Computed values

Crystal & Space group & Method & Plasma energy ħω_p [eV] & Fermi velocity vF (rms) [×10⁵ m/s] & λ × ρ0 [×10⁻¹⁶ Ω m²] & Lowest free-carrier plasma energy [eV] & ħω_p (max) [eV] & Figure of merit ρλ along the optimal transport axis [×10⁻¹⁶ Ω m²] \\
\hline
IrLa4NSe2 & P2/m & r2SCAN+rVV10 & 2.21 & 2.93 & 32.6 & 1.90 & 2.63 & 25.6 \\